DFT results

| Crystal | Symmetry | System | Functional | Result |
|---|---|---|---|---|
| Y2Ir2Ge | Immm | (101) surface | DFT-r2SCAN | E_surf 1.37 J m⁻² |
| HfMn6Sn6 | #191 | - | DFT-r2SCAN | ΔH_f -0.10 eV/atom |
| Rb2LiAsO4 | #36 | - | DFT-r2SCAN | magnetization M 0.00 Bohr magnetons per atom |
| In2GeBi2 | #2 | - | r2SCAN+rVV10 | ΔH_f 0.11 eV/atom |
| HfZrNi4B4 | #123 | treated as non-magnetic | DFT-r2SCAN | ΔH_f -0.67 eV/atom |
| HfMoP | #189 | - | r2SCAN+rVV10 | mass density 10.91 g/cm3; decomposition energy ΔE_d (compound minus competing phases) -89 meV/atom; energy of cohesion 6.47 eV/atom; electronic density of states at the Fermi level N(E_F) 0.33 per eV per atom |
| CePdSn | Pnma | - | DFT-r2SCAN | mass density 8.51 g/cm3; decomposition energy ΔE_d (compound minus competing phases) -86 meV/atom; energy of cohesion 4.71 eV/atom; electronic density of states at the Fermi level N(E_F) 0.84 per eV per atom |
| alpha-hydrogen iodate | - | - | DFT-HSE06 | calculated smallest direct band-gap energy E_g,dir 4.53 eV |
| HfMnAl | #74 | double counting: fixed, bands: pbesol, kelvin: 600 | PBEsol+DMFT at 600 K with a fixed double counting, paramagnetic | calculated paramagnetic-phase band gap from dynamical mean-field theory 0.0 eV; DMFT mass enhancement 2.98; Sommerfeld constant per formula unit calculated within DMFT 26.0 mJ/(mol K²); long-time μ_loc (DMFT) 1.92 μB; maximum DMFT instantaneous local moment √⟨m_z²⟩ 2.70 μB |
| FeNi7 | #225 | - | DFT-r2SCAN | ΔH_f -0.05 eV/atom |
| CaCuP | #194 | - | DFT-r2SCAN | shear modulus G 57 GPa; elastic modulus (E) 138 GPa |
| PbAs2O6 | #162 | - | DFT-HSE06 | calculated energy gap 3.86 eV |